With transition-state theory on optB88-vdW//r²SCAN+rVV10, we obtain for aniline adsorbed on bare a-HfO2 (1.19 nm² supercell, gas pressure 10 Pa) (remark: not checked against measurements; one patch of a glass that a learned potential made) a log10 of the equilibrium fractional coverage by the intact molecule at 250 °C, ignoring reactions of 0.0.